Simulation summary

[HSE06-D3(BJ)//r²SCAN+rVV10] α-AlF3(01-12) with one added AlF3 unit, reaction Al(NMe2)* + F* + HNMe2(g) → Al(NMe2)2* + HF(g) at the added Al atom (originally bonded to 5 F), 1.92 nm² cell (remark: not checked against measurements): reaction energy for uptake of the ligand = 0.78 eV
[scalar-relativistic ωB97M-V] an isolated pair of neutral B and W atoms, lowest electronic state found, head-on collision, by centre-of-mass energy (remark: not checked against measurements; lacks spin-orbit coupling, which matters here): minimum approach distance at an energy of 1 eV = 1.449 Å, minimum approach distance at an energy of 3 eV = 1.379 Å, minimum approach distance at an energy of 10 eV = 1.239 Å, minimum approach distance at an energy of 30 eV = 1.049 Å, minimum approach distance at an energy of 100 eV = 0.819 Å, minimum approach distance at an energy of 300 eV = 0.613 Å
[r²SCAN-D4/SMD//B3LYP-D4 with no outer waters] aqueous conversion of [Y(C3H2O4)(H2O)5]⁺ (capped trigonal prismatic, singlet, ligand bound by 2 carboxyl O) to [Y(C3H2O4)(H2O)8]⁺ (tricapped trigonal prismatic, singlet, ligand bound by 1 carboxyl O), balanced by liquid water; ligand, in any protonation state: malonate (remark: not checked against measurements): Gibbs energy change under standard-state conditions at 25 °C = 20.5 kJ mol⁻¹
[DFT-HSE06] monoclinic hafnia, B interstitial (B_i), charge +2, spin 1/2, about C1 symmetry, nucleus: O with 1 B at 1.44 Å and 3 Hf at 2.20 to 2.31 Å, 1.44 Å from the atom with the most spin (remark: this charge is never the stable one): oxygen-17 hyperfine interaction tensor eigenvalue closest to zero = -11.5 MHz, principal component of A(¹⁷O) with the second-largest magnitude = -11.7 MHz, largest-magnitude principal value of the ¹⁷O hyperfine tensor = -30.2 MHz, core spin-polarisation contribution to A_iso(¹⁷O) = 4.03 MHz
[rev-vdW-DF2//r²SCAN+rVV10] otherwise clean InP(001) with the (2×4) mixed-dimer reconstruction, reaction H* → H(g) (desorption of a radical) at a surface In atom, next to an unterminated P atom, 2.77 nm² supercell (remark: not checked against measurements; its electronic state is in doubt): desorption energy = 1.67 eV
[LDA + Kubo-Greenwood on PBEsol geometries] Ta (tantalum) (space group Im-3m), B atoms dispersed at random in the lattice interstices, defect-to-lattice-site ratio 3.0:100, frozen ions, orientationally averaged (remark: not checked against measurements): residual electrical resistivity = 17.0 μΩ·cm, residual electrical resistivity normalized by defect concentration = 5.7 μΩ cm per % of sites
[r²SCAN+rVV10] clean Cu(111) surface, (cyclopentadienyl)tris(dimethylamido)hafnium adsorbed on a full inhibitor layer of pivalic acid (bound by tBuCOOH → C5H9O2* + ½ H2; 3.4 per nm²), less one molecule per cell,, 1.48 nm² of surface per supercell (remark: not checked against measurements; the inhibitors move aside, over an unknown barrier): energy of molecular adsorption, with negative values meaning bound = -1.33 eV
[transition-state theory on rev-vdW-DF2//r²SCAN+rVV10] AlN(0001) with 0.75 ML NH2 + 0.25 ML NH3 on the surface Al atoms, reaction N-H* + Hf(MeCp)2Me(OMe) → N-Hf(MeCp)2Me* + MeOH (with that N pulled off the surface, so that the unit has no bond to the surface; Hf(MeCp)2Me(OMe) = methoxo(methyl)bis(methylcyclopentadienyl)hafnium), 1.00 nm² supercell, gas pressure 10 Pa (remark: this method missed its lab check on sticking probabilities; a higher saddle may lie on the way; a product has no bond to the surface, and might desorb; the polar slab has an unscreened field; with estimated vibrations): log₁₀ of the net reaction rate per surface site (s⁻¹) at 150 °C, side reactions ignored = -21.0, log₁₀ of the net reaction rate per surface site (s⁻¹) at 250 °C, side reactions ignored = -17.3, log₁₀ of the net reaction rate per surface site (s⁻¹) at 350 °C, side reactions ignored = -14.8, log₁₀ of the net reaction rate per surface site (s⁻¹) at 450 °C, side reactions ignored = -13.0
[r²SCAN ΔSCF on r²SCAN+rVV10 geometries] bare RuAl(110), C atom (in C2H5; bonded to 3 H and C, and to Ru of the surface; one of 2 alike) of reacted GaEt3 (split into C2H5Ga (on Al and Ru) and 2 × C2H5 (on Ru)), coverage 1.00 per nm² (remark: not checked against measurements; other products may be lower): shift in carbon 1s binding energy from that of C bonded to 3 H and C in triethylgallium (TEG) vapor, once the pre-adsorption surface work function is added = -0.30 eV, initial-state part of the C 1s shift (relative to C bonded to 3 H and C in gaseous GaEt3, after adding the adsorbate-free surface's work function) = 2.49 eV, final-state (screening) part of the C 1s shift (relative to C bonded to 3 H and C in gaseous GaEt3, after adding the adsorbate-free surface's work function) = -2.79 eV
[HSE06-D3(BJ)//r²SCAN+rVV10] α-cristobalite SiO2(101) with 4.9 single silanols per nm², etch step (*NH)2(*O)SiF + HF(g) + H2O(g) → (*NH)(*O)SiF2···*NH2 + H2O(g) (HF adding across the Si-N back bond, with H2O as the proton's relay; NH in place of two of the site's O neighbours), 1.63 nm² cell (remark: not checked against measurements): combined adsorption energy of the two reactant molecules before reaction (negative = exothermic) = -1.21 eV, overall reaction energy, separated reactants to separated products = -0.29 eV, best-site net reaction energy including product desorption, relative to the separated reactants = -0.43 eV, energy of the adsorbed product state with respect to the separated reactants = -0.83 eV
[ωB97X-D3(BJ)] gaseous Ti(vinyl)4⁻, doublet, anion of: tetravinyltitanium: Ti(center)–C(ligand) distance = 2.147 Å, minimum C-Ti-C angle = 104 degrees, largest ∠C–Ti–C = 113 degrees
[PBEsol + Boltzmann transport with a constant mean free path] ScNiSi3 (space group Cmmm), crystal structure from r2SCAN, cell edges c, a, b in order of increasing length (remark: not checked against measurements): orbital magnetoresistance with the field perpendicular to the current (three-axis average, field × mean free path = 100 T nm) = 2.4 %, orbital magnetoresistance with the field perpendicular to the current (three-axis average, field × mean free path = 1000 T nm) = 56 %, orbital Δρ/ρ (B ∥ I, three-axis average, Bℓ = 100 T nm) = 0.89 %, orbital Δρ/ρ (B ∥ I, three-axis average, Bℓ = 1000 T nm) = 17 %
[PBEsol + Boltzmann transport] Al-terminated θ-CuAl2(110) roughened by a half-monolayer strip of its own atoms between two straight steps, cut with its top layer 1.35 Å above the next (Al) layer, termination variant 1, steps about 12.7 Å apart, 122 Å² surface cell (remark: the same calculation in r2SCAN missed its lab check on pure metals): 1 − p, with p the Fuchs specularity parameter (0 for specular reflection) = 0.804, ⟨Δρ·d⟩ per surface, average over current directions, thick film = 10.03 μΩ cm nm, thick-film resistivity increase times thickness per surface for current along [001], parallel to the steps = 8.27 μΩ cm nm, Δρ·d per surface (thick-film limit, current along [1-10], across the steps) = 11.81 μΩ cm nm
[r²SCAN+rVV10//rev-vdW-DF2] atomic carbon overlayer on the molybdenum/nitrogen-terminated (001) facet of beta-phase Mo2N, slab area 1.08 × 10⁻¹⁴ cm² per cell (remark: not checked against measurements; the surface itself rearranges; may be far too high, as forms that rebuild the surface were set aside): mean formation energy per adsorbate at 8.3 per nm², against CH4(g) and H2(g) = 1.36 eV, mean formation energy per adsorbate at 9.3 per nm², against CH4(g) and H2(g) = 1.47 eV, mean formation energy per adsorbate at 11.1 per nm², against CH4(g) and H2(g) = 1.90 eV
[RPBE ΔSCF on r²SCAN+rVV10 geometries] gaseous dimanganese decacarbonyl (Mn2(CO)10), C atom (bonded to O and Mn; one of 10 alike), isolated molecule (remark: its lab check passed, but lacked some of these elements): vacuum-referenced C 1s core-level binding energy calibrated against one experimental peak = 293.23 eV, C 1s XPS peak shift in binding energy, referenced to C with 4 bonded H neighbours in CH4 vapour = 2.39 eV
[harmonic transition-state theory on RPBE//rev-vdW-DF2] reaction Si2H6* → SiH3SiH2* + H* on Si-terminated CoSi2(111) precovered with 3.6 CO per nm², slab area 1.12 × 10⁻¹⁴ cm² per cell: log₁₀(k_−1/s⁻¹), reverse step, per site with θ = 1 for each reacting adsorbate, T = 300 °C = 3.6, log10 of the unblocked reaction probability per gas-surface encounter at 300 °C (no blocking by the layer) = -12.9
[harmonic transition-state theory on rev-vdW-DF2] reaction Rh(acac)3* → Rh(CH3C(O)CHC(CH2)O)(acac)2* + H* on Rh(111) precovered with 5.1 H per nm², 1.57 nm² cell, acac: acetylacetonate (remark: this method missed its lab check on clean surfaces' barriers; any barrier to entering the layer is left out; may be too fast, as any rise to the separated fragments isn't counted): log10 of the unblocked reaction probability per gas-surface encounter at 300 °C (no blocking by the layer) = 0.0
[rev-vdW-DF2] the reaction SiCl2N(CH3)2* → SiClN(CH3)2* + Cl* on Si-terminated NbSi2(10-12) (remark: not checked against measurements): surface reaction energy ΔE, each adsorbate in its own cell = -0.35 eV
[transition-state theory on rev-vdW-DF2//r²SCAN+rVV10] amorphous Al2O3 with 7.2 OH per nm², reaction [C4H10O3P]* + Ru(tmm)(CO)3 → [C4H10O3P]Ru(tmm)(CO)2* + CO (Ru(tmm)(CO)3 = tricarbonyl(trimethylenemethane)ruthenium) at a full inhibitor layer of butylphosphonic acid (bound by BuPO3H2 + OH* → PC4H10O3* + H2O; 5.4 per nm²), less one molecule per cell,, 1.11 nm² cell, gas at 10 Pa (remark: not checked against measurements; one patch of a glass that a learned potential made; the reference layer relaxed to a lower form; the slab has a lower form; with estimated vibrations): log₁₀ of the net reaction rate per surface site (s⁻¹) at 150 °C, side reactions ignored = -16.1, log₁₀ of the net reaction rate per surface site (s⁻¹) at 250 °C, side reactions ignored = -13.3, log₁₀ of the net reaction rate per surface site (s⁻¹) at 350 °C, side reactions ignored = -11.4
[HSE06-D3(BJ)//r²SCAN+rVV10] NiCl2(10-14), reaction Ni* + Cl* + CF3COOH(g) → Ni(CF3COO)* + HCl(g) at a top Ni atom (originally bonded to 5 Cl), 1.44 nm² cell (remark: not checked against measurements): reaction energy for uptake of the ligand = 0.48 eV
[DFT-HSE06] C_O in free-standing monolayer SnO (remark: a further charge may be stable): most stable charge state for EF at midgap = -1 e, highest stable charge state = 2 e, q_min (stable charge states) = -2 e
[DFT-PBEsol] the Σ57 (445)[1-10] symmetric tilt grain boundary in CsCl-type NiAl (remark: not checked against measurements; the cut leaves faces that lie above the crystal's plain ones): work of separation (W_sep) = 3.86 J/m2
[transition-state theory on r²SCAN+rVV10] organosilica glass (SiCOH) with Si:CH3 = 3:1 (model composition Si30C10O55H30), reaction Si-CH3 + H2O → Si-OH + CH4 of one molecule with one Si-CH3 bond, at one 1.83 Å bond picked as typical, with the attacked Si bonded to O at 1.61, O at 1.63, O at 1.65 and C at 1.83 Å, and the leaving C to 3 H and 1 Si at angles of 110°, 111° and 112° to the bond (remark: not checked against measurements; the glass is a bond-switching model; no tunnelling or back reaction): log10 of the attempt frequency in s⁻¹ at 900 °C, including the zero-point energy factor = 11.3
[rev-vdW-DF2] gallium replacing one molybdenum atom 2.3 Å below the tetragonal MoSi2(110) surface terminated by molybdenum and silicon: h_Ga above the clean-surface top atomic plane = -1.69 Å, shift of Ga from its lattice site = 0.62 Å, Ga–Si nearest-neighbour distance = 2.66 Å, Ga–Mo nearest-neighbour distance = 2.75 Å, Bader charge on Ga = 0.24 e, maximal displacement magnitude among host atoms = 0.60 Å
[LDA on r²SCAN geometries] Ga2O3 (gallium(III) oxide) (space group C2/m), [010](001) slip, interplanar spacing at the slip plane 0.72 Å, lattice parameters b < c < a (remark: not checked against measurements): unstable SFE with both in-plane and out-of-plane relaxation = 605 mJ/m²
[optB88-vdW//r²SCAN+rVV10] clean W(110) surface, reaction Mo(NMe2)4 → Mo(NMe2)3* + NMe2* (Mo(NMe2)4 = tetrakis(dimethylamido)molybdenum) at a full inhibitor layer of butanethiol (bound by BuSH → C4H9* + S* + ½ H2; 2.7 per nm²), 1.48 nm² of surface per supercell (remark: not checked against measurements; the inhibitors move aside, over an unknown barrier): reaction energy from the separated reactants to the adsorbed products = -0.91 eV
[transition-state theory on rev-vdW-DF2//r²SCAN+rVV10] bare C54-phase TiSi2(001), reaction [C5H4N]* + Ru(tmm)(CO)3 → [C5H4N]Ru(tmm)(CO)2* + CO (Ru(tmm)(CO)3 = tricarbonyl(trimethylenemethane)ruthenium) at a full inhibitor layer of pyridine (bound by pyridine → C5H4N* + H*; 3.8 per nm²), less one molecule per cell,, 1.57 nm² supercell, gas pressure 10 Pa (remark: not checked against measurements; a structure isn't fully relaxed; an upper limit; from a constrained structure, not a true saddle; the slab has a lower form; the true top may be higher; with estimated vibrations): log10 of the rate constant from the adsorbed state in s⁻¹ at 250 °C = -12.4
[RPBE//rev-vdW-DF2] SiH on the (110) surface of molybdenum precovered with 10.7 oxygen atoms per nm², slab area 1.12 × 10⁻¹⁴ cm² per cell (remark: the same calculation in rev-vdW-DF2 missed its lab check on clean surfaces; the layer has a lower arrangement that the search missed): formation energy (reference species: SiH4(g), H2(g)) = -0.65 eV, ΔE_ads relative to the clean surface (positive = weaker adsorption) = 0.55 eV
[DFT-PBEsol] wurtzite-type GaN with gadolinium substituted on 8.33% of the cation sites, (0001)-oriented film at +2% biaxial strain, single Ga44Gd4N48 special quasirandom structure, monodomain (remark: the same calculation in r2SCAN+rVV10 missed its lab check): effective thin-film piezoelectric coefficient d33,f (substrate-clamped, along the surface normal) = 4.66 pm/V
[DFT-PBEsol] tetragonal (P42/nmc) ZrO2 with La on 6.25% of the cation sites and Mo on 3.12% of the cation sites, stress-free, one quasi-random Zr29La2MoO64 cell (remark: the same calculation in r2SCAN+rVV10 missed its lab check): mean static dielectric constant at fixed strain = 44.2, minimum principal static dielectric constant (clamped, constant strain) = 23.2, middle principal static relative permittivity at fixed strain = 54.1, largest principal static dielectric constant at fixed strain = 55.2
[LAK] LaNi2Al3 (space group Cmcm), r2SCAN-relaxed structure, c < b < a: G/A (ballistic) across (111) = 0.346 ×10¹⁵ S/m²
[DFT-r2SCAN] amorphous indium-zinc oxide (5:1 In:Zn), In atom (bonded to 5 O at 2.06 to 2.43 Å), non-defective cell, melt-quench realization 2 (remark: such values missed their lab check, which had only other elements; a learned potential made the glass; the sign means little, as η is near 1): ¹¹⁵In C_Q = -274 MHz, quadrupolar asymmetry = 0.93